Relaxed structures from a DFT study of GaSb (F-43m); in biaxial tension in (111)

They can include metastable forms, forms that only their symmetry keeps from distorting, and reference structures, such as a clean host or a free molecule. Many lattices were held, and may come from another functional.

The crystal (GaSb), relaxed in r2SCAN with its biaxial tensile strain held at 0.8% and its other strains free:
{"group": "R3m", "cell": {"a": 4.373, "c": 10.59}, "sites": [["Ga", "3a", 0, 0, 0.9995], ["Sb", "3a", 0, 0, 0.2505]]}

The crystal (GaSb), relaxed in r2SCAN with its biaxial tensile strain held at 2% and its other strains free:
{"group": "R3m", "cell": {"a": 4.425, "c": 10.537}, "sites": [["Ga", "3a", 0, 0, 0.9987], ["Sb", "3a", 0, 0, 0.2513]]}

The crystal (GaSb), relaxed in r2SCAN with its biaxial tensile strain held at 4% and its other strains free:
{"group": "R3m", "cell": {"a": 4.512, "c": 10.455}, "sites": [["Ga", "3a", 0, 0, 0.9976], ["Sb", "3a", 0, 0, 0.2524]]}

The crystal (GaSb), relaxed in r2SCAN with its biaxial tensile strain held at 6% and its other strains free:
{"group": "R3m", "cell": {"a": 4.599, "c": 10.372}, "sites": [["Ga", "3a", 0, 0, 0.9965], ["Sb", "3a", 0, 0, 0.2535]]}

The crystal (GaSb), relaxed in r2SCAN with its biaxial tensile strain held at 8% and its other strains free:
{"group": "R3m", "cell": {"a": 4.685, "c": 10.29}, "sites": [["Ga", "3a", 0, 0, 0.9954], ["Sb", "3a", 0, 0, 0.2546]]}

The crystal (GaSb), relaxed in r2SCAN with its biaxial tensile strain held at 10% and its other strains free:
{"group": "R3m", "cell": {"a": 4.772, "c": 10.211}, "sites": [["Ga", "3a", 0, 0, 0.9943], ["Sb", "3a", 0, 0, 0.2557]]}

The crystal (GaSb), relaxed in r2SCAN with its biaxial tensile strain held at 12% and its other strains free:
{"group": "R3m", "cell": {"a": 4.859, "c": 10.144}, "sites": [["Ga", "3a", 0, 0, 0.9934], ["Sb", "3a", 0, 0, 0.2566]]}

The crystal (GaSb), relaxed in r2SCAN with its biaxial tensile strain held at 14% and its other strains free:
{"group": "R3m", "cell": {"a": 4.946, "c": 10.083}, "sites": [["Ga", "3a", 0, 0, 0.9926], ["Sb", "3a", 0, 0, 0.2574]]}

The crystal (GaSb), relaxed in r2SCAN with its biaxial tensile strain held at 16% and its other strains free:
{"group": "R3m", "cell": {"a": 5.032, "c": 10.021}, "sites": [["Ga", "3a", 0, 0, 0.9919], ["Sb", "3a", 0, 0, 0.2581]]}

The crystal (GaSb), relaxed in r2SCAN with its biaxial tensile strain held at 18% and its other strains free:
{"group": "R3m", "cell": {"a": 5.119, "c": 9.954}, "sites": [["Ga", "3a", 0, 0, 0.9912], ["Sb", "3a", 0, 0, 0.2588]]}

The crystal (GaSb), relaxed in r2SCAN with its biaxial tensile strain held at 22% and its other strains free:
{"group": "R3m", "cell": {"a": 5.293, "c": 9.788}, "sites": [["Ga", "3a", 0, 0, 0.989], ["Sb", "3a", 0, 0, 0.261]]}

The crystal (GaSb), relaxed in r2SCAN with its biaxial tensile strain held at 24% and its other strains free:
{"group": "R3m", "cell": {"a": 5.379, "c": 9.726}, "sites": [["Ga", "3a", 0, 0, 0.9886], ["Sb", "3a", 0, 0, 0.2614]]}

The crystal (GaSb), relaxed in r2SCAN with its biaxial tensile strain held at 26% and its other strains free:
{"group": "R3m", "cell": {"a": 5.466, "c": 9.658}, "sites": [["Ga", "3a", 0, 0, 0.9879], ["Sb", "3a", 0, 0, 0.2621]]}

The crystal (GaSb), relaxed in r2SCAN with its biaxial tensile strain held at 20% and its other strains free:
{"group": "R3m", "cell": {"a": 5.206, "c": 9.869}, "sites": [["Ga", "3a", 0, 0, 0.99], ["Sb", "3a", 0, 0, 0.26]]}

The crystal (GaSb), relaxed in PBEsol with its biaxial tensile strain held at 0.8% and its other strains free:
{"group": "R3m", "cell": {"a": 4.357, "c": 10.546}, "sites": [["Ga", "3a", 0, 0, 0.9994], ["Sb", "3a", 0, 0, 0.2506]]}

The crystal (GaSb), relaxed in PBEsol with its biaxial tensile strain held at 2% and its other strains free:
{"group": "R3m", "cell": {"a": 4.409, "c": 10.488}, "sites": [["Ga", "3a", 0, 0, 0.9986], ["Sb", "3a", 0, 0, 0.2514]]}

The crystal (GaSb), relaxed in PBEsol with its biaxial tensile strain held at 4% and its other strains free:
{"group": "R3m", "cell": {"a": 4.495, "c": 10.389}, "sites": [["Ga", "3a", 0, 0, 0.9972], ["Sb", "3a", 0, 0, 0.2528]]}

The crystal (GaSb), relaxed in PBEsol with its biaxial tensile strain held at 6% and its other strains free:
{"group": "R3m", "cell": {"a": 4.582, "c": 10.293}, "sites": [["Ga", "3a", 0, 0, 0.9959], ["Sb", "3a", 0, 0, 0.2541]]}

The crystal (GaSb), relaxed in PBEsol with its biaxial tensile strain held at 8% and its other strains free:
{"group": "R3m", "cell": {"a": 4.668, "c": 10.194}, "sites": [["Ga", "3a", 0, 0, 0.9944], ["Sb", "3a", 0, 0, 0.2556]]}

The crystal (GaSb), relaxed in PBEsol with its biaxial tensile strain held at 10% and its other strains free:
{"group": "R3m", "cell": {"a": 4.755, "c": 10.098}, "sites": [["Ga", "3a", 0, 0, 0.9931], ["Sb", "3a", 0, 0, 0.2569]]}

The crystal (GaSb), relaxed in PBEsol with its biaxial tensile strain held at 12% and its other strains free:
{"group": "R3m", "cell": {"a": 4.841, "c": 10.037}, "sites": [["Ga", "3a", 0, 0, 0.9922], ["Sb", "3a", 0, 0, 0.2578]]}

The crystal (GaSb), relaxed in PBEsol with its biaxial tensile strain held at 14% and its other strains free:
{"group": "R3m", "cell": {"a": 4.927, "c": 9.966}, "sites": [["Ga", "3a", 0, 0, 0.9913], ["Sb", "3a", 0, 0, 0.2587]]}

The crystal (GaSb), relaxed in PBEsol with its biaxial tensile strain held at 16% and its other strains free:
{"group": "R3m", "cell": {"a": 5.014, "c": 9.876}, "sites": [["Ga", "3a", 0, 0, 0.9901], ["Sb", "3a", 0, 0, 0.2599]]}

The crystal (GaSb), relaxed in PBEsol with its biaxial tensile strain held at 18% and its other strains free:
{"group": "R3m", "cell": {"a": 5.1, "c": 9.779}, "sites": [["Ga", "3a", 0, 0, 0.9888], ["Sb", "3a", 0, 0, 0.2612]]}

The crystal (GaSb), relaxed in PBEsol with its biaxial tensile strain held at 22% and its other strains free:
{"group": "R3m", "cell": {"a": 5.273, "c": 9.587}, "sites": [["Ga", "3a", 0, 0, 0.9864], ["Sb", "3a", 0, 0, 0.2636]]}

The crystal (GaSb), relaxed in PBEsol with its biaxial tensile strain held at 24% and its other strains free:
{"group": "R3m", "cell": {"a": 5.36, "c": 9.48}, "sites": [["Ga", "3a", 0, 0, 0.9851], ["Sb", "3a", 0, 0, 0.2649]]}

The crystal (GaSb), relaxed in PBEsol with its biaxial tensile strain held at 26% and its other strains free:
{"group": "R3m", "cell": {"a": 5.446, "c": 9.181}, "sites": [["Ga", "3a", 0, 0, 0.9807], ["Sb", "3a", 0, 0, 0.2693]]}

The crystal (GaSb), relaxed in PBEsol with its biaxial tensile strain held at 20% and its other strains free:
{"group": "R3m", "cell": {"a": 5.187, "c": 9.694}, "sites": [["Ga", "3a", 0, 0, 0.9878], ["Sb", "3a", 0, 0, 0.2622]]}

The crystal (GaSb), relaxed in RPBE with its biaxial tensile strain held at 0.8% and its other strains free:
{"group": "R3m", "cell": {"a": 4.478, "c": 10.852}, "sites": [["Ga", "3a", 0, 0, 0.9995], ["Sb", "3a", 0, 0, 0.2505]]}

The crystal (GaSb), relaxed in RPBE with its biaxial tensile strain held at 2% and its other strains free:
{"group": "R3m", "cell": {"a": 4.532, "c": 10.8}, "sites": [["Ga", "3a", 0, 0, 0.9988], ["Sb", "3a", 0, 0, 0.2512]]}

The crystal (GaSb), relaxed in RPBE with its biaxial tensile strain held at 4% and its other strains free:
{"group": "R3m", "cell": {"a": 4.621, "c": 10.724}, "sites": [["Ga", "3a", 0, 0, 0.9978], ["Sb", "3a", 0, 0, 0.2522]]}

The crystal (GaSb), relaxed in RPBE with its biaxial tensile strain held at 6% and its other strains free:
{"group": "R3m", "cell": {"a": 4.71, "c": 10.651}, "sites": [["Ga", "3a", 0, 0, 0.9968], ["Sb", "3a", 0, 0, 0.2532]]}

The crystal (GaSb), relaxed in RPBE with its biaxial tensile strain held at 8% and its other strains free:
{"group": "R3m", "cell": {"a": 4.798, "c": 10.576}, "sites": [["Ga", "3a", 0, 0, 0.9958], ["Sb", "3a", 0, 0, 0.2542]]}

The crystal (GaSb), relaxed in RPBE with its biaxial tensile strain held at 10% and its other strains free:
{"group": "R3m", "cell": {"a": 4.887, "c": 10.495}, "sites": [["Ga", "3a", 0, 0, 0.9947], ["Sb", "3a", 0, 0, 0.2553]]}

The crystal (GaSb), relaxed in RPBE with its biaxial tensile strain held at 12% and its other strains free:
{"group": "R3m", "cell": {"a": 4.976, "c": 10.436}, "sites": [["Ga", "3a", 0, 0, 0.9939], ["Sb", "3a", 0, 0, 0.2561]]}

The crystal (GaSb), relaxed in RPBE with its biaxial tensile strain held at 14% and its other strains free:
{"group": "R3m", "cell": {"a": 5.065, "c": 10.395}, "sites": [["Ga", "3a", 0, 0, 0.9934], ["Sb", "3a", 0, 0, 0.2566]]}

The crystal (GaSb), relaxed in RPBE with its biaxial tensile strain held at 16% and its other strains free:
{"group": "R3m", "cell": {"a": 5.154, "c": 10.347}, "sites": [["Ga", "3a", 0, 0, 0.993], ["Sb", "3a", 0, 0, 0.257]]}

The crystal (GaSb), relaxed in RPBE with its biaxial tensile strain held at 18% and its other strains free:
{"group": "R3m", "cell": {"a": 5.243, "c": 10.287}, "sites": [["Ga", "3a", 0, 0, 0.9923], ["Sb", "3a", 0, 0, 0.2577]]}

The crystal (GaSb), relaxed in RPBE with its biaxial tensile strain held at 22% and its other strains free:
{"group": "R3m", "cell": {"a": 5.42, "c": 10.147}, "sites": [["Ga", "3a", 0, 0, 0.9907], ["Sb", "3a", 0, 0, 0.2593]]}

The crystal (GaSb), relaxed in RPBE with its biaxial tensile strain held at 24% and its other strains free:
{"group": "R3m", "cell": {"a": 5.509, "c": 10.086}, "sites": [["Ga", "3a", 0, 0, 0.9901], ["Sb", "3a", 0, 0, 0.2599]]}

The crystal (GaSb), relaxed in RPBE with its biaxial tensile strain held at 20% and its other strains free:
{"group": "R3m", "cell": {"a": 5.332, "c": 10.218}, "sites": [["Ga", "3a", 0, 0, 0.9916], ["Sb", "3a", 0, 0, 0.2584]]}
